DFT results

A Ga atom (neighbours O at 1.82, 1.82 and 1.91 Å; H at 1.58 Å; nearest metal Zn at 2.96 Å; 1.58 Å from the defect) at an O vacancy holding one H (charge +1; as H on metal; the missing O was bonded to 1 In, 2 Ga and 1 Zn; nearest metals Ga at 1.9 Å, Ga at 2.2 Å, In at 2.3 Å, Zn at 2.5 Å and Ga at 3.0 Å) in a-InGaZnO4 at a low density of 4.75 g/cm³ was studied in HSE06 ΔSCF on r2SCAN geometries (remark: not checked against measurements; a learned potential made the glass; without the cell's charged background, about 0.2 eV higher per unit of positive charge), where its core-level Ga 2p binding-energy shift (relative to its element's mean in the defect-free film) equals 0.18 eV.